First-principles data

Formula & Space group & Case & Method & K0 [GPa] & experiment \\
\hline
AgBO2 & P21/c & - & r2SCAN+rVV10 & 63 & - \\
Ba2H4B2O7 & C2 & - & r2SCAN+rVV10 & 65 & - \\
Cu2YGeSi & I4mm & - & r²SCAN & 118 & - \\
intermetallic WMn2 & Fd-3m & - & PBE & 303 & - \\
NiZnSb & F-43m & - & r²SCAN & 112 & - \\
zirconium copper boride ZrCuB & Pmmm & - & r²SCAN & 174 & - \\
potassium beryllium arsenide KBe4As3 & R-3m & non-spin-polarized & r²SCAN & 60 & - \\
barium bismuth tantalum nitride Ba2BiTaN2 & P21/m & non-spin-polarized & r2SCAN+rVV10 & 43 & - \\
titanium niobium sulfide TiNbS2 & P-6m2 & - & r²SCAN & 169 & - \\
vanadium cobalt silicide VCoSi & Pnma & - & PBE & 212 & - \\
intermetallic TiCrBe4 & P-3m1 & - & r²SCAN & 121 & - \\
MnTe & P4/nmm & - & r2SCAN+rVV10 & 19 & MnTe (P63/mmc): bulk modulus 54 GPa \\